Computed values

Formula & Space group & Case & Method & Remark & Result & experiment \\
\hline
Zn$_4$Li$_4$AsP$_3$ & Cm & - & DFT-PBEsol & - & formation energy -0.52 eV per atom & - \\
CdZn$_2$HgSSe$_3$ & Cm & (001) biaxial strain, ε = -0.75% & DFT-HSE06 & - & longest Zn bond length in the first coordination shell 2.486 Å; out-of-plane strain ε$_⊥$ for the (001) orientation 0.807 % & - \\
L12 Pt$_3$Mn & - & (110) biaxial strain, ε = -1.6% & DFT-PBEsol & - & magnetic moment 1.04 Bohr magnetons per atom & unstrained Pt3Mn (Cu3Au type, Pm-3m): saturation moment per atom 1.01 μB (0 K, ordered state) \\
Mn$_2$CoFe$_3$ & P4/mmm & - & MACE-MPA-0 (machine-learned potential) & - & lowest optical phonon frequency at Γ (imaginary shown as negative) 94.06 1/cm & - \\
Zn$_2$NbTi & P4/mmm & - & OFR2 & - & mean atomic volume 15.2 A^3/atom & - \\
NiPt$_4$Co & P4/mmm & +0.75% uniaxial strain parallel to [100] & DFT-HSE06 & - & calculated electronic band gap 0.00 eV & - \\
Al$_3$Cu$_2$Y & P6/mmm & - & DFT-r2SCAN & without LO-TO splitting & highest optical phonon frequency at Γ 473 1/cm & - \\
wurtzite boron phosphide & P6$_3$mc & (10$\bar{1}$0) biaxial strain, ε = +1.5% & DFT-r2SCAN & - & c-axis length 5.369 Å; volumetric mass density 2.901 g/cm³; average nearest-neighbor distance 1.962 Å; shortest B nearest-neighbour distance 1.962 Å; longest B bond length in the first coordination shell 2.007 Å; out-of-plane strain ε$_⊥$ for the (10$\bar{1}$0) orientation -0.254 % & unstrained BP (cubic, F-43m): density 2.97 g/cm³ (theoretical density) \\
Nb2PdC & R-3m & - & optB88-vdW & - & electronic DOS in a window of about ±0.2 eV centered on the Fermi energy 0.700 states/eV per atom; average electron speed at the Fermi level 3.980 10⁵ m/s & - \\
TiHf$_2$N & Immm & - & DFT-PBEsol & - & K$_0$ 165 GPa & - \\
RhIr$_2$Fe & I$\bar{4}$m2 & pressurized to 6 GPa & DFT-r2SCAN & - & lowest optical phonon frequency at Γ (imaginary shown as negative) 138.7 1/cm & - \\
Al$_3$Ga$_4$InP$_8$ & R3m & - & DFT-HSE06 & - & calculated electronic band gap 1.74 eV & - \\
Li2ZnCl2Br2 & Cmmm & - & DFT-HSE06 & - & lowest optical phonon frequency at Γ (imaginary shown as negative) 64.41 1/cm & - \\
Be$_2$SeS & Imma & - & DFT (LDA) & - & mean atomic volume 16.4 A^3/atom & - \\
WVTi & P3m1 & - & MACE-MPA-0 (machine-learned potential) & - & lowest optical phonon frequency at Γ (imaginary shown as negative) 159.3 1/cm & - \\
Ga$_2$B$_4$As$_3$Sb$_3$ & P3m1 & - & ωB97X & - & calculated minimum direct energy gap 5.434 eV & - \\
CrTiZr$_2$Hf$_2$N$_6$ & C2 & - & DFT-r2SCAN & not the ground state & mean atomic volume 11.1 A^3/atom & - \\
Cd$_2$CoO$_3$ & Cc & - & DFT-HSE06 & not the ground state; doubtful: it includes the strain energy of another functional's geometry & formation energy -1.17 eV per atom & - \\
YNaSTe & Cmmm & - & DFT-PBEsol & - & K$_0$ 53 GPa & - \\
AlGa$_3$InP$_5$ & R3m & in the InGa$_3$AlAs$_5$ lattice & DFT (LDA) & - & calculated minimum direct energy gap 0.357 eV & - \\
La$_4$N$_3$ & I4/mmm & - & DFT-HSE06 & - & electronic DOS in a window of about ±0.2 eV centered on the Fermi energy 0.318 states/eV per atom & - \\
ZnHgS$_2$ & I$\bar{4}$2d & - & DFT-r2SCAN & - & CBM effective mass 0.11 m_0 & - \\
Li2ZnGeTe4 & I-42m & - & PET-MAD-S 1.6 (machine-learned potential) & - & VRH shear modulus G 15.44 GPa; E$_{VRH}$ 39.55 GPa; elastic stiffness coefficient c$_{11}$ 46.16 GPa; elastic stiffness coefficient c$_{12}$ 28.43 GPa; elastic stiffness coefficient c$_{13}$ 20.23 GPa; elastic stiffness coefficient c$_{33}$ 42.50 GPa & - \\
ThCdF$_6$ & Fm$\bar{3}$m & - & PET-MAD-S 1.6 (machine-learned potential) & - & formation energy -3.64 eV per atom & - \\